{"formula": "titanium molybdenum zinc carbide TiMo2ZnC2", "sg": "P6_3/mmc", "xc": "r2SCAN", "total magnetic moment per atom [μB per atom]": 0.00}
{"formula": "thorium protactinium carbide Th3PaC4", "sg": "Fmm2", "xc": "r2SCAN", "ρ [g cm⁻³]": 10.86, "ΔE vs. competing phases [meV per atom]": 17, "cohesive energy [eV/atom]": 7.28, "D(E_F) [per eV per atom]": 0.45}
{"formula": "CoPd5", "sg": "Cmmm", "xc": "r2SCAN", "ρ [g cm⁻³]": 11.29, "cohesive energy [eV/atom]": 4.22, "D(E_F) [per eV per atom]": 0.79}
{"formula": "yttrium scandium magnesium boride YScMg2B2", "sg": "P-4m2", "xc": "r2SCAN", "volume per atom [Å³/atom]": 17.6}
{"formula": "aluminum boride Al2B3", "sg": "R-3m", "case": "spin-orbit: if heavy", "xc": "r2SCAN with the coupling to phonons", "Sommerfeld constant from r2SCAN with any spin-orbit coupling correction included [mJ/(mol K²)]": 2.87}
{"formula": "cobalt aluminum oxide Co2Al4O9", "sg": "P-3c1", "case": "temperature: 300", "xc": "Boltzmann equation in r2SCAN", "direction-averaged lattice contribution to the thermal conductivity at room temperature from Boltzmann transport theory at the r2SCAN level [W m⁻¹ K⁻¹]": 33.83, "lowest directional κ_L at room temperature (r2SCAN) [W m⁻¹ K⁻¹]": 33.7, "anisotropy factor κ_lat(max)/κ_lat(min) at room temperature from the BTE with the r2SCAN meta-GGA": 1.02, "average phonon linewidth-to-frequency ratio at room temperature from the Boltzmann transport equation with r2SCAN [%]": 0.50, "relative coherence contribution to the lattice thermal conductivity at room temperature (BTE, r2SCAN) [%]": 2.00}
{"formula": "calcium aluminum oxide CaAl2O4", "sg": "Fd-3m", "xc": "HSE06", "calculated E_g (direct) [eV]": 6.29}
{"formula": "α-MoSi2", "xc": "r2SCAN", "remark": "without scattering by electrons; metallic, and in good metals electrons carry most of the heat; the lattice part leaves out scattering by electrons, so may be too high", "electronic thermal conductivity from the Wiedemann–Franz law at room temperature [W m⁻¹ K⁻¹]": 50.00, "lattice thermal conductivity along the a axis at room temperature from the Boltzmann transport equation with r2SCAN [W m⁻¹ K⁻¹]": 36.24, "b-axis κ_l at room temperature obtained by solving the BTE with the r²SCAN functional [W m⁻¹ K⁻¹]": 36.24, "lattice thermal conductivity along the c axis at room temperature (BTE, r2SCAN) [W m⁻¹ K⁻¹]": 46.34, "κ_L (avg., isotopically pure, 300 K, r2SCAN-BTE) [W m⁻¹ K⁻¹]": 53.83, "largest eigenvalue of κ_lat (r2SCAN, phonon BTE, T = 300 K) [W m⁻¹ K⁻¹]": 46.34, "measured": "thermal conductivity = 58.9 W/(m K) (C11b), thermal conductivity = 48.5 W/(m K) (293 K)"}
{"formula": "AgGaGeSe4", "sg": "I-4", "case": "(110) surface", "xc": "r2SCAN+rVV10", "remark": "perhaps lowered by a distortion", "specific surface energy [J/m^2]": 0.60}
{"formula": "calcium magnesium beryllium antimonide CaMgBeSb2", "sg": "P3m1", "case": "temperature: 300, grain: 50", "xc": "Boltzmann equation in PET-MAD, on a structure that the potential relaxed and DFT didn't", "average κ_L at room temperature (MLIP, BTE) [W m⁻¹ K⁻¹]": 3.21, "phonon thermal conductivity in the direction of highest conductivity at room temperature from Boltzmann transport calculations with an ML potential [W m⁻¹ K⁻¹]": 3.35, "MLIP-BTE phonon thermal conductivity at room temperature, minimised over all directions [W m⁻¹ K⁻¹]": 2.94, "max-to-min anisotropy ratio of the phonon thermal conductivity at room temperature from BTE calculations with a machine-learned force field": 1.14, "average lattice thermal conductivity without isotope scattering at room temperature from the Boltzmann transport equation with a machine-learned interatomic potential [W m⁻¹ K⁻¹]": 3.24, "average phonon linewidth as a percentage of frequency at room temperature from a BTE calculation with a machine learning potential (MLP) [%]": 3.21}
{"formula": "barium bismuth indium oxide Ba7Bi6InO21", "sg": "R-3", "xc": "r2SCAN", "total magnetic moment per atom [μB per atom]": 0.00}
{"formula": "spinel MnFe2O4", "sg": "Fd-3m", "xc": "r2SCAN+U", "enthalpy of formation [eV/atom]": -1.83, "measured": "formation enthalpy = -292.8 kcal/mol (spinel, 298 K, galvanic cell EMF)"}
{"formula": "HfTeSe", "sg": "P6_3mc", "xc": "r2SCAN+rVV10", "compression modulus [GPa]": 30}
{"formula": "Mg5Hg2Ga intermetallic", "sg": "I4/mcm", "xc": "r2SCAN", "total magnetic moment per atom [μB per atom]": 0.00}
{"formula": "potassium zinc vanadium oxide K2ZnV2O7", "sg": "P-42_1m", "xc": "r2SCAN+U", "enthalpy of formation [eV/atom]": -2.33}
{"formula": "W2CuAl5", "sg": "P-4m2", "xc": "r2SCAN", "ρ [g cm⁻³]": 8.16, "ΔE vs. competing phases [meV per atom]": 3, "cohesive energy [eV/atom]": 4.92, "D(E_F) [per eV per atom]": 0.08}
{"formula": "lanthanum cobalt antimonide LaCoSb2", "sg": "P4/nmm", "xc": "LDA", "ρ [g cm⁻³]": 8.02, "ΔE vs. competing phases [meV per atom]": 52, "D(E_F) [per eV per atom]": 0.65}
{"formula": "antiperovskite Ti3TlN", "xc": "LDA", "enthalpy of formation [eV/atom]": -1.01}
{"formula": "indium tungsten oxide In2WO4", "sg": "Cm", "case": "spin-unpolarized", "xc": "r2SCAN", "calculated bandgap [eV]": 2.13}
{"formula": "yttrium osmium germanide Y2Os3Ge5", "sg": "C2/c", "xc": "r2SCAN", "volume per atom [Å³/atom]": 17.9}
{"formula": "hexagonal BaZrSe3", "case": "(11-20) facet", "xc": "r2SCAN+rVV10", "specific surface energy [J/m^2]": 0.44}
{"formula": "tetragonal PbO", "xc": "HSE06 with spin-orbit coupling", "calculated bandgap [eV]": 1.91, "measured": "band gap = 1.9 eV (tetragonal, indirect)"}
{"formula": "GeSiF6", "sg": "C2/c", "case": "(001) surface", "xc": "r2SCAN+rVV10", "specific surface energy [J/m^2]": 0.37}
{"formula": "Mg4Se3S", "sg": "R-3m", "xc": "HSE06", "N_v*K* (electrons, HSE06)": 3.1, "m_e* (HSE06, lightest direction) [m0]": 0.31, "HSE06 electron effective mass along the heaviest direction [m0]": 0.31, "min[E_CB2(k) − E_CB1(k)] for k near the CBM (HSE06) [eV]": 1.22, "assured electron complexity factor (HSE06)": 3.1, "assured m*_DOS,e (HSE06) [m0]": 0.65}